Simulation summary

a-InGaZnO₄ cooled at a rate of 3 × 10¹² K/s, Zn atom (neighbours O at 1.90, 1.93, 2.02 and 2.09 Å; nearest metal Zn at 2.88 Å; 2.78 Å from the defect) at interstitial H (charge 0; as H on metal; nearest metals Zn at 1.8 Å, Ga at 2.7 Å, Zn at 2.8 Å, Ga at 3.1 Å and Ga at 3.2 Å) / LAK on r²SCAN geometries (remark: a learned potential made the glass; this form is never the stable one in HSE06) / s-projected atomic spin population (PAW sphere) -0.001 electrons / on-site p spin magnetisation within the PAW radius -0.001 electrons / on-site d spin population (PAW sphere) 0.003 electrons
a-HfO₂ with an OH site density of 6.7 sites/nm², reaction O-H* + Ru(C6H6)(chd) → O-Ru(C6H6)(chd·H)* (Ru(C6H6)(chd) = (benzene)(1,3-cyclohexadiene)ruthenium), 1.19 nm² periodic slab, gas held at 10 Pa / transition-state theory on r²SCAN+rVV10 (remark: this method missed its lab check on sticking probabilities; a lower path may exist; one patch of a glass that a learned potential made; the product can fall back, so it assumes a further step that takes 1 s) / log10 of the net rate per site in s⁻¹ at 150 °C, for this reaction in the absence of competing ones -7.9 / log10 of the net rate per site in s⁻¹ at 250 °C, for this reaction in the absence of competing ones -9.1 / log10 of the net rate per site in s⁻¹ at 350 °C, for this reaction in the absence of competing ones -10.0 / log10 of the net rate per site in s⁻¹ at 450 °C, for this reaction in the absence of competing ones -10.7
isolated Ag adatom at the A-type step (square microfacet) of Co(0001) / transition-state theory on r²SCAN+rVV10 with RPBE's prefactor (remark: this method missed its lab check on barriers) / hop-over (roll-over) step-descent rate per path at 25 °C 220 s⁻¹ / hop-over (roll-over) step-descent rate per path at 100 °C 19000 s⁻¹ / hop-over (roll-over) step-descent rate per path at 250 °C 3e+06 s⁻¹ / hop-over (roll-over) step-descent rate per path at 400 °C 5.1e+07 s⁻¹
amorphous Al₂O₃ with 2.7 oxygen atoms per nm² of its clean surface exchanged for chlorine at 2 Cl per O, cell area 1.11 nm² / rev-vdW-DF2//r²SCAN+rVV10 (remark: a rebuilt layer, which a real surface needn't reach; one patch of a glass that a learned potential made) / ΔV_vac relative to the unmodified surface, referenced to the bulk-like potential in the slab interior 0.68 eV
Si(110) surface with all other sites capped by H, band of the Si-H stretch of SiH bonded to three Si (3 modes per cell) at the reacting site after the step SiHCl3(g) → SiHCl2* + Cl* (at two bonded surface atoms (bare Si and bare Si)), simulation cell of 1.3 nm² / GGA-PBEsol (remark: not checked against measurements; the product may have lower forms) / out-of-plane IR intensity per cell 9.9 km/mol
freestanding (210)-oriented film of rocksalt MgO (Fm-3m, 11 cation layers thick), uncovered surfaces / HSE06 on r²SCAN+rVV10 geometries (remark: not checked against measurements; the k-mesh can miss a band edge) / ionization energy averaged over both surfaces 6.22 eV / mean electron affinity of the two faces 1.56 eV / calculated E_gap (counting any surface states) 4.65 eV
a-In–Ga–Zn–O with cation ratio In:Ga:Zn = 1:1:2, O atom (of a hydroxyl; neighbours Ga at 1.88 Å (which has 4 O), Zn at 2.04 Å (4 O); H at 0.981 Å; 0.98 Å from the defect) at interstitial H (charge +1; as a hydroxyl; nearest metals Ga at 2.3 Å, Zn at 2.4 Å, Ga at 2.7 Å, Zn at 2.9 Å and Ga at 3.6 Å) / LAK on r²SCAN geometries (remark: such values missed their lab check; a learned potential made the glass) / ¹⁷O quadrupolar coupling constant C_Q 7.16 MHz / EFG asymmetry parameter η 0.67
decomposition of adsorbed SiCl(CH₃)₂ to adsorbed SiClCH₃ and adsorbed CH₃ on the Ru(0001) surface / harmonic transition-state theory on rev-vdW-DF2 (remark: this method missed its lab check on barriers) / log10(kf/s⁻¹) at 200 °C 9.7 / log10(kf/s⁻¹) at 300 °C 10.1 / log10(kf/s⁻¹) at 400 °C 10.4 / log10 of the reverse rate constant in s⁻¹ at 300 °C, per site at unit coverages 5.5